* Fe₅CoPt₄ in Pmmm, orthorhombic: r2SCAN lattice constant a 2.748 Å, lattice constant b 3.590 Å, lattice constant c 13.68 Å, density 13.76 g/cm³, mean distance to the nearest neighbour 2.602 Å, mean distance from Pt to its 12 nearest neighbours 2.691 Å
* (110)-oriented W₈Mo surface in I4/mmm, tetragonal, 20.0-Å-thick slab: SCAN+rVV10 computed band gap 0.00 eV
* Sc₃Te₄ in Pbam, orthorhombic, Te-site Br (4-fold site), 1-in-16 replacement: r2SCAN density of states within about 0.4 eV of the Fermi level 0.447 states/eV per atom
* RbVCl₆ in C2/m, monoclinic: r2SCAN volume 29.1 Å³/atom
* MgMnPd6 in I4mm: r2SCAN density of states within about 0.4 eV of the Fermi level 0.707 states/eV per atom, spin polarisation near the Fermi level -10.60 %, largest spin moment on one atom 4.293 μB
* (010)-oriented Fr₄RbBr₅ surface in Immm, orthorhombic, 14.5-Å-thick slab: r2SCAN electron affinity 1.34 eV
* Ga2Al4N5As in Cm, neutral N vacancy (site 3 of 5), 24-atom cell, from the pure elements: LDA (remark: doubtful: it includes the strain energy of another functional's geometry) defect formation energy 2.78 eV
* (001)-oriented Mn₅Fe₂ surface in C2/c, monoclinic, 6.2-Å-thick slab: PBEsol+DMFT largest lasting moment of a d shell in the paramagnet 3.286 μB, largest instantaneous moment of a d shell 3.515 μB
* Sc2SiTe in R-3m, P substituting for Si, 1 in 7: HSE06 substitution energy -2.18 eV
* (100)-oriented barium trisulfide surface in Aea2, orthorhombic, 13.7-Å-thick slab: HSE06 surface energy 0.25 J/m2
* Hf₂Zr₂Al₃ in Cmmm, orthorhombic, neutral Hf vacancy, cell size N_atoms = 28: HSEsol density of states within about 0.4 eV of the Fermi level 0.529 states/eV per atom
* (100)-oriented CaMgPt₂Al surface in I4̄m2, tetragonal, 8.2-Å-thick slab: HSE06 work function 3.69 eV
* Nb₂Mn₃Ge in R3̄m, rhombohedral, Nb-site Ta, doped with 12.5% tantalum: PBEsol lattice constant a 4.816 Å, lattice constant c 11.96 Å, mean distance from the doped site to its 16 nearest neighbours 2.865 Å, change in volume per atom -0.058 %
* Ba₃Hg₂P₄ in C2/m, monoclinic: PBEsol volume 26.7 Å³/atom
* ScCu₅ in F4̄3m, cubic: r2SCAN density of states within about 0.4 eV of the Fermi level 0.518 states/eV per atom
* Mg₁₁CrSi₁₂O₃₆ in Imm2, orthorhombic: LDA+U largest spin moment on one atom 3.676 μB